Q: What does hybrid DFT (HSE06) give for AlIn₃N₃Sb (Pmm2, no. 25) (remark: without LO-TO splitting)?
A: The top zone-centre optical mode is 567 cm⁻¹.